Computed values

With PBEsol, we obtain for Hf4AuSiC2 [P-6m2, #187] (on the lattice of Ta4AuSiC2) an electronic DOS in a window of about ±0.2 eV centered on the Fermi energy of 0.413 states/eV per atom.
Calculations on KICl [P1] with PBEsol yield a ρ_calc of 2.829 g/cm³, a mean nearest-neighbour (NN) spacing of 2.906 Å, an average distance between each Cl atom and its closest neighbour of 2.588 Å and an average distance between each I atom and its closest neighbour of 2.928 Å.